DFT results

Calculations on 3C-silicon carbide (space group F-43m) with vdW-DF-cx yield a ΔEf of -0.25 eV per atom. In the lab, it shows a formation enthalpy of -62.7 kJ/mol (3C, 298 K). With PET-OMAD-S+D3(BJ) (machine-learned potential), we obtain for LiCuO2 (space group C2/m) (at 2.5 GPa) a mean atomic volume of 8.6 Å^3/atom.